Calculations on BaScAuSe3 (P21/m, #11) with PBEsol yield a Debye temperature derived from elastic moduli of 212.4 K.
Calculations on Ti3Ni2Al (P4/mmm, #123) with r2SCAN yield a lattice parameter a of 2.879 Å, a c lattice constant of 10.35 Å, a volumetric mass density of 5.573 g/cm³, a mean NN distance of 2.617 Å and an average nearest-neighbor distance around Ni (CN = 13) of 2.703 Å.
Calculations on Fr5HF4 (I4/m, #87) with r2SCAN+D4+SOC yield a cell volume per atom of 29.5 Å³ per atom.
With r2SCAN+D3(BJ), we obtain for In4Pb3GeTe4 (Pm) a volumetric mass density of 6.358 g/cm³, a mean NN distance of 2.797 Å, a lattice parameter a of 7.763 Å, a lattice constant b of 4.454 Å, a c lattice constant of 12.84 Å and an interaxial angle β in the conventional cell of 101.7 degrees.
Calculations on RuNi3GeSi3 (R3) with PBEsol yield a DOS within ~0.4 eV of EF of 0.336 states/eV per atom.
With MACE-MPA-0 (machine-learned potential), we obtain for arsenic substituting for oxygen in 3R-CuInO2 (on 1 of 14 sublattice sites) a substitutional energy of 4.62 eV.
With TASK, we obtain for a (10-10) slab of Sr2NH (R-3m, #166) (t_film = 5.4 Å) an E_vac − E_VBM of 1.42 eV.
With MGGAC, we obtain for RhNiAuIn (F-43m, #216) a DOS within ~0.4 eV of EF of 0.554 states/eV per atom.
Calculations on nickel substituting for vanadium (site 1 of 4) in ZrTiV2N4 (R3m, #160) (25% Ni substitution) with PBEsol yield a DOS within ~0.4 eV of EF of 0.571 states/eV per atom, a spin polarization P close to the Fermi level of -11.73 %, a total spin magnetic moment of the cell of 1.097 μB and a maximum local spin moment of 1.021 μB.
Calculations on cadmium substituting for boron in cubic BP (on 1 of 27 sublattice sites) with LDA yield a theoretical largest eigenvalue gap in the neighborhood of the Fermi level of 0.681 eV and a theoretical energy gap between occupied and unoccupied states of 0.000 eV. As measured, undoped BP (zincblende, F-43m) has a band gap of 2.1 eV (300 K).
Calculations on a (101) slab of V5RhPt4 (P4/mmm, #123) (t_film = 10.6 Å) with SOGGA yield a DOS within ~0.2 eV of EF of 1.050 states/eV per atom.
With PBEsol, we obtain for Al substituting for Fe (next to 3 Co, 7 Fe and 4 Ge) in Fe4CoGe2 (R-3m) (1 in 16) a DOS within ~0.4 eV of EF of 0.653 states/eV per atom, a spin polarization P close to the Fermi level of -4.97 %, a total spin magnetic moment of the cell of 32.33 μB and a maximum local spin moment of 2.410 μB.
Calculations on Eu2Co3RuSi4 (C222, #21) with SevenNet-l3i5 (machine-learned potential) yield a Hill-averaged shear modulus GH of 54.08 GPa, a VRH Young's modulus of 138.9 GPa, a max. Γ phonon freq. (computed cell) of 402.2 cm-1, a mixing energy relative to EuRu2Si2 and EuCo2Si2 in the I4/mmm structure of 13.18 meV atom⁻¹, a polycrystalline Poisson's ratio ν (Hill average) of 0.284 and a vL (polycrystal) of 4.997 km/s.
Calculations on ZrTi2In5 (I4/mmm, #139) with r2SCAN yield a DOS within ~0.2 eV of EF of 0.475 states/eV per atom.
With MACE-MPA-0 (machine-learned potential), we obtain for NbNiSi2 (P4/nmm, #129) a single-crystal elastic constant C44 of 122.6 GPa, a polycrystalline Poisson's ratio ν (Hill average) of 0.258, a vL (polycrystal) of 7.107 km/s, a S-wave velocity of the polycrystalline material of 4.061 km/s and a Debye temperature derived from elastic moduli of 557.0 K.
With PBEsol, we obtain for Zr4CoNi3Bi4 (P-43m, #215) a bulk modulus of 121 GPa.
With PBEsol, we obtain for the (110) surface of Fe2CoPtNi2 (P4mm) (5.5 Å film) an electron work function of 5.00 eV.
Calculations on Cd2Sn4Zn2O7N (Cm, #8) (middle dopant–dopant configuration) with r2SCAN+D3(BJ) yield a lattice parameter a of 9.531 Å, a lattice constant b of 13.27 Å, a c lattice constant of 8.908 Å and a minimum distance between the two nitrogen atoms of 3.971 Å.
Calculations on Ca8Ga2Si (C2/m, #12) with PBEsol yield a theoretical energy gap of 0.00 eV.
With HSEsol, we obtain for a (110) surface slab of ScCuSe2 (thickness: approx. 11 Å, indexing: ordered cell, substitution: Te for outermost Se) a conduction band minimum below the vacuum level of 4.15 eV.
Calculations on a (10-10) slab of Cu3Ge (P63/mmc, #194) (t_film = 13.6 Å) with HSE06 yield a theoretical energy gap of 0.00 eV.
Calculations on HfZrV2C3N (P2/m, #10) with HISS+SOC yield a theoretical energy gap of 0.00 eV.
Calculations on a neutral iodine-on-bismuth antisite in LaBi2O4I (P4/mmm, #123) (32-atom cell, chemical potentials of the pure elements) with vdW-DF (remark: doubtful: it includes the strain energy of another functional's geometry) yield a formation energy E_f of 3.42 eV.
Calculations on a (11-20) slab of SrPdNiZn (R3m, #160) (t_film = 8.5 Å) with HSE06 yield a theoretical energy gap of 0.00 eV.